Calculations on Ni8Co [I4/mmm, tetragonal] with r2SCAN yield a volume of 11 Å³ per atom.

With r2SCAN, intrinsic part, bands filled at 300 K, we obtain for CaPt2B [P6222] a spin Hall conductivity in r2SCAN with the spin along its own flow of 18 ħ/e S/cm and a spin Hall conductivity in r2SCAN of 206 ħ/e S/cm.

Calculations on Hg2Tm5Te2 [Cmce, orthorhombic] with r2SCAN+rVV10 yield a volume of 26 Å³ per atom.

With the Bethe-Salpeter equation for an X-ray absorption spectrum (on r2SCAN's bands), we obtain for Ruddlesden-Popper Ba2SnO4 [I4/mmm] (remark: at one of O's 2 sites) a cross-section at the first peak of the O K edge by the Bethe-Salpeter equation of 1.63 Mb.

Calculations on GaInAg2Se4 [I-4, tetragonal] with r2SCAN+rVV10, harmonic yield a root-mean-square displacement of Ag along one axis at 298 K by r2SCAN of 0.202 Å.

Calculations on B2 GaCo [Pm-3m, cubic] with OFR2 yield a formation energy of -0.3 eV per atom. As measured, GaCo (Pm-3m) has a formation enthalpy of -71 kJ/mol (B2).

With r2SCAN, we obtain for W2Y2C3 [C2/m, monoclinic] a volume of 15 Å³ per atom.

With r2SCAN, we obtain for Nb4SiC2 [Cmcm] a ratio of the second-greatest to the greatest of the three principal plasma energies of 0.93, a share of sunlight that a flat surface absorbs of 41 %, a transmittance of daylight through a film 10 nm thick of 19 %, a plasmonic quality −ε1/ε2 at 633 nm of 0.00, a reflectance at 633 nm of 59 % and a contrast of the reflectance between polarisations at 633 nm of 8 points.

With r2SCAN, we obtain for the (20-1) surface of OsTi5 [C2/m, monoclinic] a surface energy of 2.2 J/m².

With HSE06, we obtain for AlCd2AgS4 [I-42m, tetragonal] a formation energy of -0.8 eV per atom.

Calculations on filled skutterudite Fe4YP12 with r2SCAN yield a magnetic moment of 0.0 μB per atom.

With r2SCAN+rVV10, we obtain for Zn3HgTe4 [I-42m, tetragonal] a volume of 30 Å³ per atom.

With HSE06, we obtain for CuYBaS3 [Cmcm, orthorhombic] a lattice thermal conductivity in its best direction at 300 K by the Boltzmann equation in HSE06 of 3.50 W/(m K) and a share of the lattice thermal conductivity in HSE06 at 300 K that is left in grains of 50 nm of 67.5 %.

With HSE06, we obtain for AlGaAg2S4 [I-4, tetragonal] a formation energy of -0.8 eV per atom.

Calculations on Na6MgCl8 [Fm-3m] with r2SCAN yield a volume of 23 Å³ per atom.

Calculations on Al2SiTe [Pna21, orthorhombic] with r2SCAN yield a shear modulus of 32 GPa and a Young's modulus of 81 GPa.